crystal  symmetry  functional  remark  heat of formation [eV atom⁻¹]
As5P3  P1  DFT (LDA)  doubtful: it relaxed to a cell whose proportions differ from the given one's by over 8%  0.08
TaSi4C5  P3m1, no. 156  DFT-r2SCAN  -  -0.17